Si on O's site in beta-Ga2O3 (C2/m) (threefold (two tetrahedral Ga neighbors) O site, neutral, Si relaxed off the site, 1e20 defects/cm³) was studied in r2SCAN + T-matrix and Boltzmann transport (remark: this method missed its lab check; the longest shear waves are probably too slow), where its average phonon-defect scattering rate at 1 THz due to force-constant changes only equals 0.45 ns⁻¹.